DFT results

- B3-type Al$_{0.75}$Sc$_{0.25}$N with cation-site occupancies of 4.17% Mg and 4.17% Si, stress-free, one quasi-random Al32Sc12Si2Mg2N48 cell: HSE06 on r2SCAN+rVV10 geometries (remark: not checked against measurements) E − E$_{wz}$ 115.5 meV per formula unit
- amorphous In-Zn-O with In:Zn = 1:2, O atom (of those within 4 Å) whose 1s level changes most at an O vacancy (charge 0): HSE06 on r2SCAN geometries (remark: such values missed their lab check; a learned potential made the glass; some sites may ionize in a larger cell; some sites aren't minima in HSE06; some sites include a lasting rearrangement of the glass) mean absolute ¹⁷O NQCC (C_Q) of 26 oxygen sites 3.03 MHz, smallest absolute ¹⁷O quadrupole coupling constant C_Q among 26 sites 1.40 MHz, largest absolute ¹⁷O quadrupole coupling constant C_Q among 26 sites 5.87 MHz, 1σ spread in the magnitude of C_Q(¹⁷O) across 26 sites 1.30 MHz, mean magnitude of the ¹⁷O quadrupolar coupling constant C_Q over the 8 sites coordinated by 2 In and 2 Zn 2.74 MHz, mean magnitude of the ¹⁷O quadrupolar coupling constant C_Q over the 3 sites coordinated by 1 In and 2 Zn 4.59 MHz
- reaction HiPr-amd* → iPr-amd* + H* on Al-terminated NiAl(100), HiPr-amd: N,N'-diisopropylacetamidine, iPr-amd: N,N'-diisopropylacetamidinate: RPBE//rev-vdW-DF2 transition-state energy relative to the adsorbed reactant 1.09 eV, saddle-point energy with respect to the gaseous reactant 0.32 eV
- Si(100)-(2×1), with one H on each dimer atom, etch step (*Si)2(*SiH)SiH + H(g) → (*Si)2SiH2 + *SiH (H• breaking the Si-Si dimer bond; doped with P; P in place of a subsurface Si, two bonds from the site), 1.18 nm² cell: r2SCAN+rVV10 (remark: this method missed its lab check on barriers; for an etchant aimed at that atom, though a free one may go elsewhere; for very heavy doping, and the dopant's effect is uncertain by about 0.1 eV; no saddle was found; semilocal DFT tends to lower or remove radicals' barriers; the barrier from the intact adsorbed state is unknown) activation energy relative to the start of the reaction path 0.00 eV
- hydroxylated (101) face of α-cristobalite SiO$_{2}$ with 4.9 OH nm⁻² present as single silanols, band of the Si-O stretch of OH bonded to Si (mixed with the bend of OH bonded to Si; motion of the slab's own bonds; 8 modes per cell) at the reacting site before the step O-H* + SiMe3Cl → O-SiMe2Cl* + CH4, 1.6 nm² cell: GGA-PBEsol (remark: such values missed their lab check in r2SCAN+rVV10) intensity-weighted mean harmonic frequency 910 cm-1
- first transition state in the wet etching of SiO$_{2}$ by F⁻(aq), modeled as Si-O bond breaking in the Si(OH)$_{2}$F-OSiH$_{3}$ cluster, 1 further explicit water, etchant at 1 mol/L, associative path; at this point: Si-F forms: ωB97M-V/SMD//B3LYP-D4 WBI of the Si–O bond to the leaving group 0.71, central Si atomic charge (IAO) 1.97 e, leaving-oxygen IAO charge -1.02 e, Wiberg bond index (WBI) for the incipient Si–F bond 0.15
- reduced-density amorphous InGaZnO$_{4}$ (ρ = 5.53 g cm⁻³), O atom (bonded to 2 In and 1 Ga; to 2 In, 1 Ga and 1 Zn without the defect; 2.20 Å from the defect) at interstitial H (charge +1; as a hydroxyl; nearest metals Zn at 2.4 Å, Ga at 2.7 Å, Zn at 2.8 Å, Ga at 2.8 Å and Zn at 2.9 Å): r²SCAN (remark: not checked against measurements; a learned potential made the glass; without the cell's charged background, about 0.2 eV higher per unit of positive charge; with the core hole its sign may differ) O 1s binding energy shift in the initial-state approximation, relative to the O mean in the pristine film -0.19 eV, change in the atom's initial-state O 1s binding energy on introducing the defect 0.04 eV
- reaction 2 Ni(iPr-amd)2(g) + 5 Al(CH3)3(g) → Ni2Al3(s) + 2 Al(iPr-amd)(CH3)2(g) + 2 CH3CHCH2(g) + 2 CH3CCH(g) + 2 CH3CN(g) + 2 CH2NH(g) + 4 C2H2(g) + 23/2 H2(g) + CH4(g), iPr-amd: N,N'-diisopropylacetamidinate: rev-vdW-DF2 (remark: this method missed its lab check, putting depositions too far uphill) ΔE$_{rxn}$ (electronic) 15.17 eV, Gibbs free energy change at 200 °C for gaseous reactants and products each at 1 bar 0.06 eV, Gibbs free energy change at 300 °C for gaseous reactants and products each at 1 bar -2.50 eV, Gibbs free energy change at 400 °C for gaseous reactants and products each at 1 bar -5.07 eV
- IrF dissociation step (IrF(a) → Ir(a) + F(a)) on Ir(111) with an existing nitrogen adlayer of 3.9 atoms/nm², 1.03 nm² cell: rev-vdW-DF2 Ir-F bond length in the transition state (breaking bond) 2.15 angstrom, imaginary frequency of the transition state (magnitude, rigid slab) 79 cm-1, q$_{Bader}$(ads) at the TS -0.30 e, zero-point energy correction to the forward activation energy -0.02 eV
- amorphous In-Ga-O with In:Ga = 1:5, O atom (bonded to 3 Ga; 2.92 Å from the defect) at an O vacancy (charge 0; the missing O was bonded to 1 In and 2 Ga; nearest metals Ga at 1.6 Å, Ga at 2.1 Å, In at 2.2 Å, Ga at 3.0 Å and Ga at 3.3 Å): r²SCAN (remark: not checked against measurements; a learned potential made the glass; with the core hole its sign may differ) O 1s binding energy shift in the initial-state approximation, relative to the O mean in the pristine film -0.28 eV, change in the atom's initial-state O 1s binding energy on introducing the defect -0.11 eV
- GaN(10-10) with one F on each top Ga and one H on each top N, after 2.0 N per nm² are each replaced by 3 F, 0.99 nm² cell: r2SCAN+rVV10 (remark: a rebuilt layer, which a real surface needn't reach) back bonds broken per computational cell 1
- AlN (space group P63mc), O on N's site at the perfect basal screw dislocation, Burgers vector 1/3⟨11-20⟩, line along ⟨11-20⟩, core structure: shuffle set, in the middle of a six-membered ring, one defect per 12.4 Å of line: r²SCAN (remark: this method missed its lab check in Si) E$_{b}$ to the dislocation (q = +1, E$_{b}$ > 0 attractive) 0.60 eV, E$_{b}$ to the dislocation (q = 0, E$_{b}$ > 0 attractive) 1.96 eV, E$_{b}$ to the dislocation (q = -1, E$_{b}$ > 0 attractive) 2.84 eV